Mn3Fe5 (space group Cmm2), +6.75% shear strain between [100] and [001]
functional: DFT (LDA)
electronic DOS in a window of about ±0.2 eV centered on the Fermi energy: 1.430 states/eV per atom
spin polarization ratio near the Fermi energy: 34.31 %
maximum site-projected spin moment: 2.079 μ_B

Ag<sub>2</sub>InTm (space group Fm-3m)
functional: r²SCAN+rVV10
electronic DOS in a window of about ±0.2 eV centered on the Fermi energy: 2.307 states/eV per atom
avg. Fermi velocity v<sub>F</sub>: 1.481 10⁵ m/s
spin polarization ratio near the Fermi energy: -83.68 %
maximum site-projected spin moment: 1.562 μ_B

HfN<sub>3</sub>Nb<sub>2</sub> (space group P-3m1), under 2.5 GPa pressure
functional: DFT-r2SCAN
electronic DOS in a window of about ±0.2 eV centered on the Fermi energy: 0.410 states/eV per atom

C<sub>2</sub>MoZr (space group P4/mmm), ε = +2.25% along [001], all other strain components zero
functional: DFT-PBEsol
electronic DOS in a window of about ±0.2 eV centered on the Fermi energy: 0.433 states/eV per atom
avg. Fermi velocity v<sub>F</sub>: 6.151 10⁵ m/s
strain energy: 10.46 meV/atom
uniaxial normal stress (compression negative): 12.57 GPa

CSi (space group R-3m)
functional: DFT (LDA)
electronic DOS in a window of about ±0.2 eV centered on the Fermi energy: 0.139 states/eV per atom

CoNi<sub>3</sub>Si<sub>4</sub> (space group Pm), biaxial ε<sub>∥</sub> = +3%, (010) plane
functional: DFT-PBEsol
electronic DOS in a window of about ±0.2 eV centered on the Fermi energy: 0.326 states/eV per atom
strain energy: 6.037 meV/atom
average in-plane normal stress (+ tensile, − compressive): 3.347 GPa

CrNbS4 (space group Cmmm)
functional: DFT-PBE
electronic DOS in a window of about ±0.2 eV centered on the Fermi energy: 0.476 states/eV per atom
spin polarization ratio near the Fermi energy: 30.97 %
maximum site-projected spin moment: 2.367 μ_B

FFe<sub>2</sub>N (space group P-4m2), under 5 GPa pressure
functional: DFT (LDA)
electronic DOS in a window of about ±0.2 eV centered on the Fermi energy: 0.899 states/eV per atom
avg. Fermi velocity v<sub>F</sub>: 2.269 10⁵ m/s
spin polarization ratio near the Fermi energy: -60.83 %
maximum site-projected spin moment: 1.510 μ_B

In (space group I-43d)
functional: AM05
electronic DOS in a window of about ±0.2 eV centered on the Fermi energy: 0.520 states/eV per atom

B2 AuMg (space group Pm-3m)
functional: LDA (VWN)
electronic DOS in a window of about ±0.2 eV centered on the Fermi energy: 0.281 states/eV per atom

VCr3B3C (space group Amm2), +1.6% biaxial strain in the (001) plane
functional: DFT-PBEsol
electronic DOS in a window of about ±0.2 eV centered on the Fermi energy: 0.682 states/eV per atom
strain energy: 7.729 meV/atom
average in-plane normal stress (+ tensile, − compressive): 9.860 GPa

Al<sub>3</sub>CuIrPt (space group Pmmm)
functional: DFT-PBE
electronic DOS in a window of about ±0.2 eV centered on the Fermi energy: 0.343 states/eV per atom

ordered NiGe<sub>0.5</sub>Si<sub>0.5</sub> (space group Pmm2), uniaxially strained by -1% along [100]
functional: PBE+D2
electronic DOS in a window of about ±0.2 eV centered on the Fermi energy: 0.319 states/eV per atom
avg. Fermi velocity v<sub>F</sub>: 5.750 10⁵ m/s

NbOSe (space group Cmmm)
functional: DFT-PBE
electronic DOS in a window of about ±0.2 eV centered on the Fermi energy: 0.547 states/eV per atom

Ba2MnNiO6 (space group P4/mmm), -0.5% uniaxial strain along [110]
functional: DFT-PBE
electronic DOS in a window of about ±0.2 eV centered on the Fermi energy: 0.938 states/eV per atom
spin polarization ratio near the Fermi energy: 0.54 %
maximum site-projected spin moment: 2.363 μ_B
strain energy: 0.192 meV/atom
uniaxial normal stress (compression negative): -0.983 GPa

tetragonal Si<sub>2</sub>W (space group I4/mmm)
functional: WC
electronic DOS in a window of about ±0.2 eV centered on the Fermi energy: 0.083 states/eV per atom

Co<sub>4</sub>Fe<sub>2</sub>PbSi (space group R-3m), biaxial ε<sub>∥</sub> = -1%, (0001) plane
functional: DFT-PBE
electronic DOS in a window of about ±0.2 eV centered on the Fermi energy: 0.607 states/eV per atom
spin polarization ratio near the Fermi energy: -21.49 %
maximum site-projected spin moment: 2.709 μ_B
strain energy: 1.939 meV/atom
average in-plane normal stress (+ tensile, − compressive): -2.418 GPa

HfMoS4, sheet, on the lattice of TiMoS4
functional: DFT (LDA)
electronic DOS in a window of about ±0.2 eV centered on the Fermi energy: 0.516 states/eV per atom

Ni3Zn (space group Pm-3m), on the lattice of Ni3Si
functional: DFT-PBEsol
electronic DOS in a window of about ±0.2 eV centered on the Fermi energy: 1.017 states/eV per atom
avg. Fermi velocity v<sub>F</sub>: 2.502 10⁵ m/s
spin polarization ratio near the Fermi energy: -36.32 %
G<sub>H</sub>: 87.40 GPa
E<sub>VRH</sub>: 235.0 GPa
elastic tensor component C<sub>11</sub>: 306.5 GPa

PdTi<sub>2</sub>Zn (space group P4/mmm), biaxial ε<sub>∥</sub> = +2%, (001) plane
functional: DFT-PBEsol
electronic DOS in a window of about ±0.2 eV centered on the Fermi energy: 1.089 states/eV per atom
avg. Fermi velocity v<sub>F</sub>: 2.792 10⁵ m/s
average in-plane normal stress (+ tensile, − compressive): 1.542 GPa

B<sub>2</sub>C<sub>2</sub>La (space group P4/mbm), uniaxially strained by +1.5% along [110]
functional: vdW-DF-cx
electronic DOS in a window of about ±0.2 eV centered on the Fermi energy: 0.197 states/eV per atom

theta-NTa
functional: BLYP
electronic DOS in a window of about ±0.2 eV centered on the Fermi energy: 0.034 states/eV per atom

Au<sub>4</sub>Ti (space group I4/m)
functional: DFT-PBE
remark: doubtful
electronic DOS in a window of about ±0.2 eV centered on the Fermi energy: 0.514 states/eV per atom

Si4C3Ge (space group Amm2)
functional: r²SCAN+D3(BJ)
electronic DOS in a window of about ±0.2 eV centered on the Fermi energy: 0.093 states/eV per atom

NiSi<sub>4</sub>Ta<sub>3</sub> (space group Pm)
functional: DFT-r2SCAN
electronic DOS in a window of about ±0.2 eV centered on the Fermi energy: 0.409 states/eV per atom

EuNb<sub>2</sub>O<sub>6</sub> (space group P4/mmm), uniaxially strained by +2% along [001]
functional: DFT-PBEsol
remark: doubtful
electronic DOS in a window of about ±0.2 eV centered on the Fermi energy: 0.546 states/eV per atom
spin polarization ratio near the Fermi energy: 81.06 %

CuPt-ordered GaSb<sub>0.5</sub>As<sub>0.5</sub>
functional: DFT-PBEsol
remark: doubtful
electronic DOS in a window of about ±0.2 eV centered on the Fermi energy: 0.026 states/eV per atom

SSe<sub>2</sub>TeTi<sub>2</sub> (space group P3m1)
functional: DFT (LDA)
electronic DOS in a window of about ±0.2 eV centered on the Fermi energy: 0.550 states/eV per atom

rock salt NTi (space group Fm-3m)
functional: DFT-r2SCAN
electronic DOS in a window of about ±0.2 eV centered on the Fermi energy: 0.413 states/eV per atom
avg. Fermi velocity v<sub>F</sub>: 7.238 10⁵ m/s

S<sub>3</sub>SeSnW (space group P3m1), biaxial ε<sub>∥</sub> = +1%, (0001) plane
functional: vdW-DF-cx
electronic DOS in a window of about ±0.2 eV centered on the Fermi energy: 0.276 states/eV per atom

NbO<sub>6</sub>Pb<sub>2</sub>Sn (space group P4/mmm)
functional: DFT-PBE
electronic DOS in a window of about ±0.2 eV centered on the Fermi energy: 0.373 states/eV per atom

diamond cubic Sn, biaxial ε<sub>∥</sub> = +0.75%, (001) plane
functional: DFT-PBEsol
electronic DOS in a window of about ±0.2 eV centered on the Fermi energy: 0.076 states/eV per atom
strain energy: 0.695 meV/atom
average in-plane normal stress (+ tensile, − compressive): 0.423 GPa